First-principles data

Compound	Symmetry	Theory	Energy of formation [eV/atom]
Lu2CuO4	Cmce	r2SCAN meta-GGA	-2.77